formula & space group & functional & result \\
\hline
GdPtGa & Pnma & DFT-r2SCAN & volume 20 Å3/atom \\
monoclinic Sb2Se2Te & No. 11 & r²SCAN+rVV10 & net spin moment 0.0 μB/atom \\